| Formula | Space group | Case | Method | Remark | Result |
|---|---|---|---|---|---|
| hexagonal NiS | - | temperature: 300 | Boltzmann equation in r2SCAN | - | average phonon linewidth-to-frequency ratio at 300 K from the Boltzmann transport equation with r2SCAN 2.85 %; wave-like tunneling fraction of the lattice thermal conductivity at 300 K from the Boltzmann transport equation with r2SCAN 2.40 % |
| Bi2Mg2Li4KSb | No. 160 | temperature: 300 | Boltzmann equation in r2SCAN+rVV10 | relaxed again to a volume 9% larger than its try's | average phonon linewidth-to-frequency ratio at 300 K from the Boltzmann transport equation with r2SCAN 11.05 % |